Simulation summary

Within PBEsol, the (110) surface plane of ZnCa [Pm-3m, No. 221] (10.2 Å slab) is found to have a density of states within about 0.2 eV of the Fermi level of 0.844 states/eV per atom.
The (010) surface of WMo [Amm2] (8.9 Å film) was studied in LDA (VWN) (remark: doubtful), where its density of states within about 0.2 eV of the Fermi level equals 0.870 states/eV per atom.
The (10-11) surface plane of Rh6Ta7 [R-3m, No. 166] (4.4 Å slab) was studied in PBEsol, where its density of states within about 0.2 eV of the Fermi level equals 1.241 states/eV per atom.
The (10-10) surface of Ni2Cu7 [P-31m] (3.7 Å film) was studied in r2SCAN, where its density of states within about 0.2 eV of the Fermi level equals 0.411 states/eV per atom, its spin polarisation near the Fermi level equals -15.97 % and its largest spin moment on one atom equals 0.625 μB.
A (010) film of Mg2PtAg3O6 (about 14 Å thick ({11-20} on the underlying hexagonal axes), with Ca for the outermost Mg) was studied in PBEsol, where its density of states within about 0.2 eV of the Fermi level equals 0.568 states/eV per atom.
Within LDA, the (100) surface of Sc6CN2 [C2/m] (6.9 Å film) is found to have a density of states within about 0.2 eV of the Fermi level of 0.910 states/eV per atom.
Within HSE03, Al3MnY3Si2 [P-62m, No. 189] (remark: not the ground state) is found to have a density of states within about 0.2 eV of the Fermi level of 0.350 states/eV per atom, a spin polarisation near the Fermi level of 5.58 % and a largest spin moment on one atom of 3.607 μB.
Within r2SCAN, the (100) surface plane of AlInPd2Ba [P4/nmm, No. 129] (9.1 Å slab) is found to have a density of states within about 0.2 eV of the Fermi level of 0.587 states/eV per atom.
The (101) surface of Sc5Ru4Au [P4/mmm] (9.4 Å film) was studied in WC, where its density of states within about 0.2 eV of the Fermi level equals 0.792 states/eV per atom.
Within PBEsol, the (001) surface of TiWSi [Pnma] (8.0 Å film) is found to have a density of states within about 0.2 eV of the Fermi level of 0.582 states/eV per atom.
The (110) surface plane of RhTa4 [I4/m, No. 87] (5.0 Å slab) was studied in MS1, where its density of states within about 0.2 eV of the Fermi level equals 1.468 states/eV per atom.
Within LDA, ZnPtSr [P-62m, No. 189] is found to have a density of states within about 0.2 eV of the Fermi level of 0.269 states/eV per atom, a shear modulus (Hill average) of 34.46 GPa, a Young's modulus (Hill average) of 90.46 GPa, an elastic constant C11 of 106.0 GPa, an elastic constant C12 of 54.55 GPa and an elastic constant C13 of 69.15 GPa.